DFT results

Calculations on BaSr$_{2}$S$_{3}$ [I4/mmm, no. 139] with the study of doping limits (r²SCAN, against HSE06's band edges) yield a p-type doping limit above the VBM of -0.19 eV and a depth of the n-type pinning level below the bottom of the conduction band of -1.38 eV. With the study of doping limits (r²SCAN+rVV10, against HSE06's band edges), we obtain for NaLaSe$_{2}$ [R$\bar{3}$m, no. 166] a p-type doping limit above the VBM of 0.64 eV and a depth of the n-type pinning level below the bottom of the conduction band of -0.13 eV.